Calculated properties

| crystal | space group | case | theory | remark | result |
|---|---|---|---|---|---|
| Ti6In2O | Fm-3m, cubic | (111) slab, 19.1 Å film | DFT-LDA | doubtful: it includes the strain energy of another functional's geometry | surface formation energy 2.24 J/m2 |
| Ca6Mg2O | Fm-3m, cubic | - | DFT (r2SCAN) | - | density of states within about 0.2 eV of the Fermi energy 0.723 states/eV per atom |
| Rb2GeClIBr2 | Immm, orthorhombic | - | optB88-vdW | - | volume 37.9 Å^3/atom |
| Hf2ZrTiSe8 | P2, monoclinic | - | HSE06+D3 | - | calculated lowest direct band-gap energy E_dir 0.922 eV |
| NbB2 | P-3m1 | Se substituting for B, 1 in 36 | DFT (r2SCAN) | - | lattice parameter along the a axis 3.121 Å; lattice parameter c 3.383 Å; ⟨dNN⟩ (dopant site, 3-fold coordination) 2.045 Å; relative change in volume per atom 3.019 % |
| Sr2CuAgZn | Cm | - | hybrid DFT (HSE06) | - | volume 27.0 Å^3/atom |
| Sr2Mn2OSe2F2 | I4/mmm, tetragonal | Se-site As, 1 in 8 | DFT (r2SCAN) | doubtful | total magnetization of the cell 0.000 Bohr magnetons; maximum local spin moment 4.063 Bohr magnetons |
| RhFeNi2O6 | R3, rhombohedral | neutral Fe on the Rh site, 40-atom cell, from the pure elements | r2SCAN+rVV10 | doubtful: it includes the strain energy of another functional's geometry | E_f -1.25 eV |
| ZnB2C8N8 | - | neutral C vacancy (site 1 of 2) in a sheet, 19-atom cell | hybrid DFT (HSE06) | doubtful | electron affinity χ 5.01 eV |
| TiRuGe | Pnma, orthorhombic | - | SOGGA | - | density of states within about 0.4 eV of the Fermi energy 0.596 states/eV per atom |
| Fr2NiHF3 | Fmm2, orthorhombic | - | HLE17 | - | conduction-band effective mass 3.50 mₑ |
| Y2NiP | Amm2 | (110) surface, 8.3 Å film | MGGAC | - | calculated band gap 0.00 eV |
| TiMo | Pmmn, orthorhombic | (010) slab, 7.9 Å film | EAM (force field) | - | surface formation energy 1.95 J/m2 |
| Li2CaMgCl6 | R3, rhombohedral | Mg-site Sb, 1 in 4 | MVS | - | calculated largest eigenvalue gap in the neighborhood of the Fermi level 1.992 eV; calculated electronic gap between occupied and empty levels 1.857 eV |
| LaZn3Si | Fmm2, orthorhombic | - | DFT (r2SCAN) | - | Debye temperature (elastic) 375.8 K |
| Bi2STeCl2 | P3m1 | Sb substituting for Te, 25% Sb | GAM | doubtful: the moment doesn't fit the electron count, so bands are partly filled on this k-mesh | total magnetization of the cell 0.556 Bohr magnetons; maximum local spin moment 0.109 Bohr magnetons |